Simulation summary

CaMgAl [P-62m], In substituting for Al (next to 6 Ca and 3 Mg), 1 in 9 by DFT-LDA => near-Fermi-level density of states (DOS, window half-width ≈ 0.4 eV) 0.519 states/eV per atom
K2HfTaO6 [Fm-3m], Cs_K, 1/8 substitution by TM => near-Fermi-level density of states (DOS, window half-width ≈ 0.4 eV) 0.514 states/eV per atom